First-principles data

Task: estimate the DD-RSH-CAM result for MgZn2Se3 (space group I-4m2).
Answer: calculated widest gap near the Fermi level 3.359 eV and calculated gap between filled and empty levels 3.359 eV

Task: estimate the r²SCAN result for SrGaNbO5 (space group C2/c).
Answer: onset of strong absorption (10 per μm) 4.231 eV, reflectance at 589 nm 13.27 %, refractive index at 589 nm 2.146, extinction coefficient at 589 nm 0.000, refractive index at 193 nm 1.690 and extinction coefficient at 193 nm 0.806

Task: estimate the r²SCAN+D3(BJ) result for a sheet of HfSe3 (space group P21/m) (3 layers thick).
Answer: calculated band gap 0.57 eV
In the lab, bulk HfSe3 (ZrSe3 type, P21/m) shows an optical gap of 1.02 eV (diffuse reflectance spectroscopy).

Q: What does GGA-PBEsol give for the (110) surface plane of RhPt (space group I41/amd) (6.8 Å thick layer)?
A: The calculated band gap is 0.00 eV.

Task: estimate the r²SCAN result for the (110) surface of AuAgSb (space group F-43m) (9.1 Å film).
Answer: work function 4.73 eV

Q: What does GGA-PBEsol give for the (10-10) surface plane of MgYNi2Si2 (space group P-3m1) (13.9 Å thick layer)?
A: The surface energy is 2.16 J/m2.

Task: estimate the r²SCAN result for the (11-20) surface of Ag3Al (space group P-6m2) (4.3 Å film).
Answer: work function 4.48 eV

Task: estimate the GGA-PBEsol result for the (100) surface plane of VSiSb (space group P4/nmm) (7.0 Å thick layer).
Answer: surface energy 1.79 J/m2

Q: What does r²SCAN give for a neutral selenium monovacancy in Cd2GeSe4 (space group I-42m) (35-atom simulation cell, with respect to the elemental phases)?
A: The formation energy is 1.97 eV.

Task: estimate the r²SCAN+SOC result for a (001) film of LuSn2 (about 8 Å thick, with yttrium in place of the outermost lutetium).
Answer: calculated band gap 0.00 eV

Task: estimate the OFR2 result for a (10-11) film of Cr2Rh2C (thickness ≈ 9 Å, indices referred to the ordered cell, Mo substituted for the outermost Cr).
Answer: density of states within about 0.2 eV of the Fermi level 0.994 states/eV per atom

Task: estimate the r²SCAN result for Co2Ag3Al3 (space group Cm).
Answer: density of states within about 0.2 eV of the Fermi level 0.324 states/eV per atom, spin polarisation near the Fermi level -25.53 % and largest spin moment on one atom 1.790 μB

Task: estimate the LDA result for aluminum-site lead in YGaAl2 (space group P4/mmm) (substitution level 1/16) (remark: doubtful: it includes the strain energy of another functional's geometry).
Answer: substitution energy 0.57 eV

Task: estimate the HSE result for Cu substituting for Ni in Mo4Ni3 (space group P6/mmm) (8.33% Cu) (remark: doubtful: the cells may differ in a second way, such as a distortion that only some of them made, so their differences needn't come from the stated change).
Answer: density of states within about 0.4 eV of the Fermi level 0.737 states/eV per atom

Q: What does N12 give for Zr6GaBi2 (space group P-62m)?
A: The density of states within about 0.4 eV of the Fermi level is 0.525 states/eV per atom.

Q: What does r²SCAN give for a neutral O interstitial in CaTa2O6 (space group C2/m) (36-atom cell)?
A: The largest shift of a host atom is 0.588 Å.

Q: What does LDA give for a neutral N vacancy in Ca4Pd2N (space group I4/mmm) (35-atom cell)?
A: The density of states within about 0.4 eV of the Fermi level is 0.457 states/eV per atom.

Task: estimate the PBEsol+D3(BJ) result for the (11-20) surface plane of LiCaGaF6 (space group P312) (7.6 Å thick layer).
Answer: electron affinity 3.13 eV

Task: estimate the r²SCAN result for MgLaPt4Al2 (space group R-3m).
Answer: density of states within about 0.4 eV of the Fermi level 0.344 states/eV per atom

Q: What does HSEsol give for the (001) surface plane of Sr2IrN2 (space group I4/mmm) (6.2 Å thick layer)?
A: The calculated band gap is 0.00 eV.

Q: What does GGA-PBEsol give for a neutral Al-on-Ti antisite in TiFe3Al2 (space group P4/mmm) (24-atom cell)?
A: The mean outward shift of the defect site's first shell of neighbours is 0.005 Å and the largest shift of a host atom is 0.006 Å.

Task: estimate the OFR2 result for InFeTa2O8 (space group Cm) (remark: doubtful: it includes the strain energy of another functional's geometry).
Answer: formation energy -2.31 eV/atom

Task: estimate the mBEEF result for the (110) surface plane of RbAuC2 (space group P4/mmm) (12.6 Å thick layer).
Answer: electron affinity 2.67 eV

Task: estimate the HISS result for the (10-11) surface plane of Pd2AuBi4 (space group R-3m) (3.9 Å thick layer) (remark: doubtful: it includes the strain energy of another functional's geometry).
Answer: surface energy 0.29 J/m2

Q: What does GGA-PBEsol give for the (10-10) surface plane of AuNiBi2 (space group P-3m1) (11.3 Å thick layer)?
A: The work function is 4.16 eV.

Task: estimate the r²SCAN result for carbon-site silicon in TiMnGaC (space group P-6m2) (substitution level 1/8).
Answer: density of states within about 0.4 eV of the Fermi level 0.496 states/eV per atom and largest spin moment on one atom 3.067 μB

Task: estimate the vdW-DF3-opt1 result for the (001) surface of Sc2TiO5 (space group Cmcm) (20.0 Å film) (remark: doubtful: it includes the strain energy of another functional's geometry).
Answer: surface energy 1.25 J/m2

Task: estimate the r²SCAN result for the (11-20) surface plane of BaCa2Zn2Ga2 (space group R-3m) (4.5 Å thick layer).
Answer: mean distance to the nearest neighbour 2.758 Å, distance between the film's outermost nuclei 3.090 Å and shortest distance between two atoms 2.426 Å

Task: estimate the r²SCAN result for tantalum-site yttrium in hexagonal TaB2 (x_Y = 12.5%).
Answer: density of states within about 0.4 eV of the Fermi level 0.292 states/eV per atom

Task: estimate the rMS-RPBEl result for Fe substituting for Cu in CuIn5 (space group I4/mcm) (1 in 4) (remark: doubtful: it includes the strain energy of another functional's geometry).
Answer: substitution energy 0.30 eV

Task: estimate the r²SCAN result for the (11-20) surface plane of SrCu (space group R-3m) (4.3 Å thick layer).
Answer: calculated band gap 0.00 eV

Q: What does r²SCAN+SOC give for the (100) surface plane of Rh3In (space group Pmmn) (9.0 Å thick layer)?
A: The density of states within about 0.2 eV of the Fermi level is 1.207 states/eV per atom.